Computed values

orthorhombic ordered Ga0.5Al0.5N (Pna21, #33), (1 0 0) surface plane, t_film = 8.2 Å / EV93 / ionization potential 5.12 eV